First-principles data

Cu2O5Pt (C2/c, monoclinic)
functional: r2SCAN+U
worst-axis ρ0λ: 543 ×10⁻¹⁶ Ω m²

Pd7Se2Sn (I4/mmm, tetragonal)
functional: r2SCAN
worst-axis ρ0λ: 22.7 ×10⁻¹⁶ Ω m²

CoIr (Pnma, orthorhombic)
functional: r2SCAN
worst-axis ρ0λ: 9.33 ×10⁻¹⁶ Ω m²
spin polarisation of the current: -35 %

V2IrC (R-3m)
functional: r2SCAN
worst-axis ρ0λ: 18.6 ×10⁻¹⁶ Ω m²

YFe6Ga6 (Immm)
functional: r2SCAN
worst-axis ρ0λ: 27.0 ×10⁻¹⁶ Ω m²
spin polarisation of the current: 65 %

Al4Au3Cu4 (I4/mmm, tetragonal)
functional: r2SCAN
worst-axis ρ0λ: 26.4 ×10⁻¹⁶ Ω m²

HfNiGe2 (P4/nmm)
functional: r2SCAN
worst-axis ρ0λ: 22.7 ×10⁻¹⁶ Ω m²

GaSr2Zn5 (Cmcm, orthorhombic)
functional: r2SCAN
worst-axis ρ0λ: 31.3 ×10⁻¹⁶ Ω m²